The Sn$_{Hf}$ defect in monoclinic HfO$_2$ (charge +1, spin 1/2, about C1 symmetry, nucleus: Hf with 7 O at 2.03 to 2.21 Å, 2.17 Å from the atom with the most spin) was studied in PBEsol on HSE06 geometries (remark: the isotropic part lacks core polarization), where its isotropic component of the ¹⁷⁷Hf hyperfine tensor equals -10.4 MHz and its ¹⁷⁷Hf dipolar HFC A$_{dip}$ (A∥ = A$_{iso}$ + 2A_dip) equals -0.31 MHz.